Crystal; Space group; System; Method; Remark; Result
cristobalite-like GeSe2; I-42d; Ta-on-Ge substitution; DD-RSH-CAM; -; "nearest-neighbour Ta–Se distance, charge state +1 2.40 angstrom; off-center distance of the Ta dopant, charge state +1 0.02 angstrom; nearest-neighbour Ta–Se distance, charge state 0 2.42 angstrom; off-center distance of the Ta dopant, charge state 0 0.01 angstrom; nearest-neighbour Ta–Se distance, charge state -2 2.45 angstrom; off-center distance of the Ta dopant, charge state -2 0.40 angstrom"
monoclinic As2Se3; P21/c; Ta-on-As substitution, on the 4e site with 3 Se neighbours at a mean 2.42 Å; DD-RSH-CAM; this charge state isn't settled; "nearest-neighbour Ta–Se distance, charge state +2 2.36 angstrom; off-center distance of the Ta dopant, charge state +2 0.69 angstrom; nearest-neighbour Ta–Se distance, charge state +1 2.41 angstrom; off-center distance of the Ta dopant, charge state +1 0.60 angstrom; nearest-neighbour Ta–Se distance, charge state 0 2.31 angstrom; off-center distance of the Ta dopant, charge state 0 0.81 angstrom"
Ta on W's site beside an adatom of H in free-standing monolayer 2H-WSe2; -; -; hybrid DFT (HSE06); "the same atoms are lower as another defect; such sites, shapes and spins missed their lab check"; "nearest-neighbour Ta–Se distance in charge state -1 2.56 angstrom; Bader charge on Ta (q = -1) 1.62 e; nearest-neighbour H–Se distance in charge state -1 1.55 angstrom; out-of-plane height of H above the monolayer's outer atomic plane in the -1 charge state 1.18 angstrom; Bader charge on H (q = -1) -0.10 e; total spin moment, charge state -2 0.0 μB"
GeAsSe; Pnna; interstitial Ta; hybrid DFT (HSE06); this charge state isn't settled; "nearest-neighbour Ta–Se distance, charge state +4 2.41 angstrom; nearest-neighbour Ta–Se distance, charge state +3 2.49 angstrom; nearest-neighbour Ta–Ge distance, charge state +2 2.50 angstrom; nearest-neighbour Ta–Ge distance, charge state +1 2.50 angstrom; nearest-neighbour Ta–Se distance, charge state 0 2.48 angstrom; nearest-neighbour Ta–Se distance, charge state -1 2.48 angstrom"